Calculated properties

Q: What does HSE give for interstitial F next to interstitial H in wurtzite GaN [P63mc] (charge +1, spin 1/2, about C1 symmetry, nucleus: N with 1 H at 1.02 Å and 2 Ga at 1.89 to 1.90 Å, with the most spin) (remark: a lower, rearranged state exists)?
A: The p-orbital spin population in the atom's PAW sphere is 0.550 electrons.

Task: estimate the rev-vdW-DF2 result for the dissociation step *CH2NC → *CH2 + *CN on the (100) facet of CoSi terminated by both Co and Si (remark: this method missed its lab check).
Answer: E_a from the adsorbed reactant 1.04 eV

Q: What does RPBE + defect scattering theory give for Si replacing Cu (SiCu) in CuAl [C2/m] (the 4i Cu site whose nearest neighbor is Al at 2.38 Å, cell with β = 125°) (remark: not checked against measurements)?
A: The direction-averaged residual resistivity per atomic percent in the dilute limit is 7.76 μΩ cm per at.%.

Task: estimate the HSE06-D3(BJ)//r2SCAN+rVV10 result for the reaction O-H* + Ru(tmm)(CO)3 → O-Ru(CO)3(tmm·H)* (Ru(tmm)(CO)3 = tricarbonyl(trimethylenemethane)ruthenium) at a full inhibitor layer of butylphosphonic acid (bound by BuPO3H2 + OH* → PC4H10O3* + H2O; 5.4 per nm²) on a-Al2O3 with a surface OH coverage of 7.2 per nm² (1.11 nm² cell) (remark: not checked against measurements; a structure isn't fully relaxed; from a constrained structure, not a true saddle; one patch of a glass that a learned potential made; the reference layer relaxed to a lower form; the slab has a lower form).
Answer: ΔE‡ relative to the separated reactants 13.46 eV, E_a from the adsorbed state 14.00 eV and shift of the transition-state energy by the inhibitor, inhibited less uninhibited surface, each at its best site 12.81 eV

Q: What does B2GP-PLYP-D3(BJ)//ωB97X-D3(BJ) give for gaseous AlHMe (name: hydrido(methyl)aluminium)?
A: The IP_ad is 6.55 eV.

Task: estimate the r2SCAN-D4/SMD//B3LYP-D4 result for aqueous-phase Si–O bond scission in the SiO2 model cluster Si(OH)3-OSiH3 by H2O with the assistance of ethylenediamine (EDA) (3 further explicit waters, etchant at 1 mol/L, associative path) (remark: this method missed its lab check; the change with temperature is unreliable).
Answer: log10(k_Eyring/s⁻¹) per bond at 80 °C with 1 mol/L etchant 4.7

Q: What does r²SCAN give for an O atom (bonded to 2 In and 1 Ga; to 2 In, 1 Ga and 1 Zn without the defect; 2.96 Å from the defect) at interstitial H (charge -1; as H on metal; nearest metals Zn at 1.5 Å, Ga at 2.5 Å, Ga at 2.7 Å, In at 2.9 Å and Ga at 3.0 Å) in InGaZnO4 quenched into the amorphous state at 3 K ps⁻¹ (remark: not checked against measurements; a learned potential made the glass; usually not the lowest form at this charge; includes a lasting rearrangement of the glass; without the cell's charged background, about 0.2 eV higher per unit of positive charge; with the core hole its sign may differ)?
A: The initial-state O 1s core-level binding energy shift relative to the O average in the defect-free film is 0.10 eV and the O 1s binding energy shift without final-state effects, relative to the same atom in the absence of the defect is -0.47 eV.

Task: estimate the scalar-relativistic Hartree-Fock result for an isolated neutral Sc–Au atom pair (lowest electronic state found, head-on collision, by centre-of-mass energy) (remark: not checked against measurements).
Answer: minimum interatomic separation R_min in a collision at 1 eV 2.052 Å, minimum interatomic separation R_min in a collision at 3 eV 1.926 Å, minimum interatomic separation R_min in a collision at 10 eV 1.667 Å, minimum interatomic separation R_min in a collision at 30 eV 1.393 Å, minimum interatomic separation R_min in a collision at 100 eV 1.104 Å and minimum interatomic separation R_min in a collision at 300 eV 0.866 Å